Calculated properties

With SCAN+rVV10, we obtain for tetragonal Ag12InSn2 in I4/m, no. 87 (remark: doubtful: it includes the strain energy of another functional's geometry) an energy of mixing ΔE_mix (reference states: Ag4In and Ag4Sn, both in space group I4/m) of -1.734 meV/atom.
With DFT-LDA, we obtain for tetragonal Ag12In2Sn in I4/m, no. 87 (remark: doubtful: it includes the strain energy of another functional's geometry) an energy of mixing ΔE_mix (reference states: Ag4In and Ag4Sn, both in space group I4/m) of -1.645 meV/atom.